Simulation summary

1. monoclinic V<sub>2</sub>CoRuAs<sub>2</sub> [P2<sub>1</sub>/m, No. 11]: r2SCAN shear modulus of elasticity 101 GPa, Young's modulus 255 GPa
2. Ti2MnFeRu4 [P4/mmm]: r2SCAN shear modulus of elasticity 109 GPa, Young's modulus 281 GPa
3. orthorhombic TiO(OH) [Pnma, No. 62]: r2SCAN+U shear modulus of elasticity 53 GPa, Young's modulus 137 GPa
4. Sc2Ge2TeF13 [P-1]: r2SCAN+rVV10 shear modulus of elasticity 18 GPa, Young's modulus 45 GPa
5. orthorhombic Hf<sub>3</sub>BC<sub>2</sub> [Cmcm, No. 63]: r2SCAN shear modulus of elasticity 169 GPa, Young's modulus 406 GPa
6. monoclinic AgSbSe [P2<sub>1</sub>/c, No. 14]: r2SCAN+rVV10 shear modulus of elasticity 21 GPa, Young's modulus 54 GPa
7. orthorhombic LaCu<sub>2</sub>O<sub>3</sub> [Cmmm, No. 65]: r2SCAN+U shear modulus of elasticity 36 GPa, Young's modulus 99 GPa
8. monoclinic CsCuZnF<sub>6</sub> [Cm, No. 8]: r2SCAN+U shear modulus of elasticity 31 GPa, Young's modulus 80 GPa
9. As2Se3 [Pnma]: r2SCAN+D4 shear modulus of elasticity 9 GPa, Young's modulus 24 GPa; vs experiment: As2Se3 (amorphous): shear modulus = 8 GPa; As2Se3 (amorphous, glass): Young's modulus = 18.3 GPa
10. orthorhombic Ca<sub>2</sub>PtHgAs<sub>2</sub> [Pmmn, No. 59]: r2SCAN shear modulus of elasticity 20 GPa, Young's modulus 54 GPa
11. tetragonal Mn<sub>4</sub>Ni<sub>7</sub>Zn [P4mm, No. 99]: r2SCAN shear modulus of elasticity 88 GPa, Young's modulus 224 GPa
12. trigonal TiNi (nickel titanium) [P31m, No. 157]: r2SCAN shear modulus of elasticity 40.5 GPa, Young's modulus 112 GPa; vs experiment: TiNi (austenite, Pm-3m): Young's modulus = 83 GPa (approximate value); TiNi (phase not stated): shear modulus = 27 GPa (parent (austenite) phase)
13. CoPd3Ge2 [P-62m]: r2SCAN shear modulus of elasticity 46 GPa, Young's modulus 127 GPa
14. Sr3PbSe4 [I4/mmm]: r2SCAN+rVV10 shear modulus of elasticity 29 GPa, Young's modulus 73 GPa
15. monoclinic RbAuBr<sub>3</sub> [C2/m, No. 12]: r2SCAN+rVV10 shear modulus of elasticity 6 GPa, Young's modulus 16 GPa
16. tetragonal Lu<sub>2</sub>BeO<sub>4</sub> [I4/mmm, No. 139]: r2SCAN shear modulus of elasticity 132.4 GPa, Young's modulus 329 GPa
17. orthorhombic MgSc<sub>2</sub>S<sub>4</sub> (magnesium scandium sulfide) [Pbam, No. 55]: r2SCAN shear modulus of elasticity 33 GPa, Young's modulus 86 GPa
18. trigonal ZrTi<sub>3</sub>Mn<sub>6</sub>Si<sub>2</sub> [P3m1, No. 156]: r2SCAN shear modulus of elasticity 99 GPa, Young's modulus 225 GPa
19. rhombohedral InGaSe<sub>2</sub> [R3m, No. 160]: r2SCAN+rVV10 shear modulus of elasticity 18 GPa, Young's modulus 45 GPa
20. marcasite-type OsP2 [Pnnm]: r2SCAN+rVV10 shear modulus of elasticity 174 GPa, Young's modulus 416 GPa
21. tetragonal FePd<sub>2</sub>Au [P4/mmm, No. 123]: r2SCAN shear modulus of elasticity 66 GPa, Young's modulus 176 GPa
22. CeCuSe2 [P21/c]: r2SCAN shear modulus of elasticity 34 GPa, Young's modulus 86 GPa
23. Cu6MgO8 [Fm-3m]: r2SCAN shear modulus of elasticity 40 GPa, Young's modulus 109 GPa
24. hexagonal HfIr<sub>3</sub>B<sub>2</sub> [P6/mmm, No. 191]: r2SCAN shear modulus of elasticity 142 GPa, Young's modulus 367 GPa
25. tetragonal VSb<sub>2</sub>O<sub>4</sub> [P4<sub>2</sub>/mbc, No. 135]: r2SCAN shear modulus of elasticity 30 GPa, Young's modulus 78 GPa
26. Co2O3 [R-3c]: r2SCAN shear modulus of elasticity 170 GPa, Young's modulus 424 GPa
27. orthorhombic Nb<sub>3</sub>WC<sub>4</sub> [Pmmn, No. 59]: PBEsol shear modulus of elasticity 197 GPa, Young's modulus 495 GPa
28. orthorhombic LiSiB<sub>6</sub> [Cmce, No. 64]: r2SCAN shear modulus of elasticity 150 GPa, Young's modulus 347 GPa
29. tetragonal Mn<sub>16</sub>Be<sub>8</sub>AlSi<sub>23</sub> [P4mm, No. 99]: r2SCAN shear modulus of elasticity 182 GPa, Young's modulus 426 GPa
30. Zr4PtSi4 [C2/m]: r2SCAN shear modulus of elasticity 101 GPa, Young's modulus 250 GPa
31. cubic Ca<sub>4</sub>TiAs<sub>4</sub> [P-43n, No. 218]: r2SCAN shear modulus of elasticity 28 GPa, Young's modulus 70 GPa
32. cubic Zn<sub>4</sub>Ge<sub>5</sub>As<sub>6</sub>Po [F-43m, No. 216]: r2SCAN shear modulus of elasticity 37 GPa, Young's modulus 93 GPa